Calculated properties

With rev-vdW-DF2, we obtain for O$_3$V in C2/m (remark: not checked against measurements; has imaginary modes; open d shells are described poorly without a U) a formation energy per atom of -2.07 eV/atom.
Calculations on V5Si3 in I4/mcm with r²SCAN+rVV10//rev-vdW-DF2 yield a formation energy per atom of -0.64 eV/atom. In experiments on it, the formation enthalpy is -115 kcal/mol (tetragonal, 298 K).
With rev-vdW-DF2, we obtain for Ir$_4$Si$_5$ in P2$_1$/m a formation energy per atom of -0.62 eV/atom.
Calculations on theta-copper dialuminide with RPBE//rev-vdW-DF2 yield a formation energy per atom of -0.15 eV/atom. As measured, CuAl2 (I4/mcm) has a formation enthalpy of -9.75 kcal/mol (298 K).
With r²SCAN+rVV10//rev-vdW-DF2, we obtain for Al$_8$Mo$_3$ in C2/m a formation energy per atom of -0.37 eV/atom.
Calculations on CdCl2-type cobalt(II) chloride in R-3m with r²SCAN+rVV10//rev-vdW-DF2 (remark: not checked against measurements; open d shells are described poorly without a U) yield a formation energy per atom of -1.11 eV/atom. Measurements on it find a formation enthalpy of -326 kJ/mol (298 K).
Calculations on TiP-type zirconium monophosphide with rev-vdW-DF2 (remark: not checked against measurements) yield a formation energy per atom (from solid Zr and black phosphorus) of -1.46 eV/atom.
Calculations on Al$_{12}$Mo in Im-3 with optB88-vdW//rev-vdW-DF2 yield a formation energy per atom of -0.14 eV/atom.